## BiSbTe$_{3}$ [R$\bar{3}$m], isolated sheet, 1 layer
PBE+D3(BJ) results
conduction band minimum below the vacuum level: 4.27 eV

## ordered CdSe$_{0.5}$Te$_{0.5}$ [P3m1], (11$\bar{2}$0) surface plane, 4.4 Å film
DFT-PBE results
conduction band minimum below the vacuum level: 3.09 eV

## delta-GaSe [P63mc], sheet, 1 layer
PBE+D3(BJ) results
conduction band minimum below the vacuum level: 3.81 eV
lab value: GaSe (phase not stated): electron affinity 3.35 eV

## BaSeO3 [P21/m], (010) surface, 8.5 Å film
DFT-PBEsol results
conduction band minimum below the vacuum level: 2.48 eV

## SnBiSbTe$_{4}$ [R3m], isolated sheet, 2 layers
rev-vdW-DF2 results
remark: doubtful
conduction band minimum below the vacuum level: 4.48 eV

## ordoñezite (zinc antimonate), (100) surface plane, 7.0 Å film
rev-vdW-DF2 results
conduction band minimum below the vacuum level: 6.90 eV

## InGa2Al2Sb5 [R3m], (11-20) surface, 8.8 Å film
DFT-PBEsol results
conduction band minimum below the vacuum level: 4.07 eV

## scandium aluminate [C2/m], (100) surface plane, 18.5 Å film
DFT (LDA) results
conduction band minimum below the vacuum level: 2.73 eV

## Pb6SeS5 [C2/m], (010) surface, 12.8 Å film
DFT-PBE results
conduction band minimum below the vacuum level: 3.44 eV

## PbBr2 [Pnma], sheet, 3 layers
r2SCAN+rVV10 results
conduction band minimum below the vacuum level: 4.16 eV

## GaBSb2 [R3m], (11-20) surface, 8.0 Å film
DFT-r2SCAN results
conduction band minimum below the vacuum level: 4.36 eV

## silver sulfide [Cmcm], (100) surface plane, 9.3 Å film
DFT-PBE results
conduction band minimum below the vacuum level: 4.22 eV
lab value: Ag2S (P21/c): electron affinity 3.66 eV

## BiSbI$_{6}$, isolated sheet
SCAN results
conduction band minimum below the vacuum level: 3.91 eV

## Si$_{2}$CGe [Cm], (010) surface plane, 6.9 Å film
DFT-PBE results
conduction band minimum below the vacuum level: 4.63 eV

## SnO2 [P3121], (0001) surface, 6.3 Å film
DFT (LDA) results
conduction band minimum below the vacuum level: 6.48 eV
lab value: SnO2 (rutile, P42/mnm): electron affinity 4.5 eV (approximate, from conduction band minimum versus vacuum)

## AgTcO4 [I41/a], (001) surface, 11.1 Å film
rSCAN results
conduction band minimum below the vacuum level: 5.81 eV

## Pb2SnSe2Te [I4/mmm], (110) surface, 12.2 Å film
DFT-r2SCAN results
conduction band minimum below the vacuum level: 3.42 eV

## aluminum antimonide [F$\bar{4}$3m], (110) surface plane, 8.8 Å film
DFT-PBE results
conduction band minimum below the vacuum level: 4.08 eV
lab value: electron affinity 3.6 eV (single crystal, (110) face, 300 K)

## BeZnO2 [I-42d], (110) surface, 6.1 Å film
HSE06@PBE results
conduction band minimum below the vacuum level: 3.31 eV

## GaAl2P3 [P3m1], (11-20) surface, 3.9 Å film
MS2 results
conduction band minimum below the vacuum level: 3.68 eV

## ordered K$_{0.4}$Na$_{0.6}$Cl [I4/mmm], (100) surface plane, 8.4 Å film
r2SCAN0+D4 results
conduction band minimum below the vacuum level: 0.81 eV

## thallium indium disulfide-II, (11$\bar{2}$0) surface plane, 5.8 Å film
DFT (LDA) results
conduction band minimum below the vacuum level: 4.26 eV

## calcium zinc phosphide (CaZn$_{2}$P$_{2}$) [P$\bar{3}$m1], (11$\bar{2}$0) surface plane, 6.0 Å film
DFT-r2SCAN results
conduction band minimum below the vacuum level: 3.35 eV

## ordered AlTe$_{0.5}$Se$_{0.5}$ [R3m], isolated sheet, 3 layers
PBE+D3(BJ) results
remark: doubtful
conduction band minimum below the vacuum level: 3.79 eV

## vacancy-ordered double perovskite Cs2SnCl6 [Fm-3m], (111) surface, 18.6 Å film
DFT (LDA) results
conduction band minimum below the vacuum level: 4.48 eV

## indium gallium aluminum nitride (InGaAlN$_{3}$) [P3m1], (11$\bar{2}$0) surface plane, 6.6 Å film
DFT-PBE results
conduction band minimum below the vacuum level: 4.32 eV

## hexagonal GaTe [P63/mmc], sheet, 3 layers
PBE+D3(BJ) results
conduction band minimum below the vacuum level: 4.19 eV

## ZrCoBi [F-43m], (110) surface, 8.8 Å film
DFT-PBEsol results
conduction band minimum below the vacuum level: 3.84 eV

## Cd$_{2}$PI [P3m1], (11$\bar{2}$0) surface plane, 10.9 Å film
DFT-PBE results
conduction band minimum below the vacuum level: 3.93 eV

## CuPt-ordered In$_{0.5}$Ga$_{0.5}$As, (11$\bar{2}$0) surface plane, 4.2 Å film
SCAN results
conduction band minimum below the vacuum level: 3.57 eV

## alpha-CdSO4 [Pmn21], (100) surface, 6.6 Å film
r2SCAN+D4 results
conduction band minimum below the vacuum level: 4.48 eV

## zinc-blende GaAs [F-43m], (110) surface, 8.0 Å film
DFT-r2SCAN results
conduction band minimum below the vacuum level: 3.95 eV
lab value: electron affinity 4.07 eV (single crystal, (110) face, photoelectric threshold minus gap)